Calculated properties

PBEsol run on Fe6InGaB (P-6) finished: volume = 11.9 Å³/atom
r2SCANh run on LiMnCl3 (R-3) finished: calculated band gap = 4.62 eV
r2SCAN+SOC run on Sr3RuC4(010) (C2/m), film 5.6 angstroms in thickness (remark: doubtful: it includes the strain energy of another functional's geometry) finished: surface energy = 1.17 J/m2
SOGGA run on Ca2Rh4NiB4 (Fmmm), Au at the Rh position (site 1 of 2), substitution level 1/12 finished: density of states within about 0.4 eV of the Fermi level = 0.221 states/eV per atom
PBEsol run on BaCa2MgSi2O8 (P-3) finished: bulk modulus = 111 GPa
LDA run on Sc2CS (R-3m) finished: density of states within about 0.4 eV of the Fermi level = 0.095 states/eV per atom
PBEsol run on B2 CoFe (Pm-3m), Bi at the Fe position, substitution level 1/16 finished: density of states within about 0.4 eV of the Fermi level = 0.917 states/eV per atom, spin polarisation near the Fermi level = -62.76 %, net spin moment of the cell = 67.46 μB, largest spin moment on one atom = 2.741 μB
HSE12 run on Y2Ni2Sn (Immm), (010) surface, 8.3 Å film finished: density of states within about 0.2 eV of the Fermi level = 0.515 states/eV per atom
r²SCAN run on MnAu2Ag6(001) (C2/m), film 12.1 angstroms in thickness finished: magnetic moment = 0.52 μB/atom
rVV10 run on WV3Se8 (Cm), free-standing 2D crystal, 1 ML finished: formation energy = -0.49 eV/atom
HSE06 run on SrPdTe (P63/mmc), S substituting for Te, 1 in 18 finished: calculated widest gap near the Fermi level = 0.497 eV, calculated gap between filled and empty levels = 0.497 eV
HSE06 run on Hf3Ti2TaN6 (C2/m) finished: density of states within about 0.4 eV of the Fermi level = 0.319 states/eV per atom
PET-OMat-S (machine-learned potential) run on RhPdAs (P4/nmm) (remark: without LO-TO splitting) finished: highest zone-center phonon = 281 cm-1
TM run on Sr2RuH6 (Fm-3m) (remark: doubtful: it includes the strain energy of another functional's geometry) finished: formation energy = -0.63 eV/atom
PBEsol run on FeNi2 (P-3m1), Li at the Ni position, substitution level 1/18 finished: density of states within about 0.4 eV of the Fermi level = 1.109 states/eV per atom, spin polarisation near the Fermi level = -38.33 %, net spin moment of the cell = 32.82 μB, largest spin moment on one atom = 2.512 μB
r2SCAN+rVV10+SOC run on Ga4N3As (Pm), neutral Ga vacancy (site 7 of 8), 32-site supercell finished: density of states within about 0.4 eV of the Fermi level = 0.092 states/eV per atom
r2SCAN+rVV10 run on manganese(II) fluorosulfate (P-3), neutral O vacancy, 33-site supercell finished: mean outward shift of the defect site's first shell of neighbours = -0.284 Å, largest shift of a host atom = 0.506 Å
r²SCAN run on zinc sulfide (Cm), C at the S position (site 4 of 5), substitution level 1/20 (remark: doubtful: the moment doesn't fit the electron count, so bands are partly filled on this k-mesh) finished: net spin moment of the cell = 1.778 μB, largest spin moment on one atom = 0.766 μB
HSE06 run on zinc-blende gallium nitride (F-43m), F at the N position, substitution level 1/16 finished: calculated widest gap near the Fermi level = 1.942 eV, calculated gap between filled and empty levels = 1.942 eV [observed: undoped GaN (zincblende, F-43m): band gap = 3.24 eV (300 K, direct)]
r2SCAN+SOC run on La2AgSi (P2_1/m), neutral Ag vacancy, 32-site supercell finished: density of states within about 0.4 eV of the Fermi level = 0.922 states/eV per atom
PBEsol run on Pt4AuZn3 (Fmmm) (remark: doubtful: it relaxed to a cell whose proportions differ from the given one's by over 8%) finished: calculated band gap = 0.00 eV
r²SCAN run on cubic yttrium oxide (Ia-3), Ba at the Y position (site 1 of 2), substitution level 1/16 finished: lattice constant a = 10.70 Å, mean distance from the doped site to its 6 nearest neighbours = 2.580 Å, change in volume per atom = 2.566 %
WC run on MgIn2 (Cm) finished: density of states within about 0.2 eV of the Fermi level = 0.432 states/eV per atom
PBEsol run on Mn3Cu4Ge2, (10-10) slab, around 12 Å in thickness, indices relative to the ordered structure's axes, outermost Cu exchanged for Ni finished: calculated band gap = 0.00 eV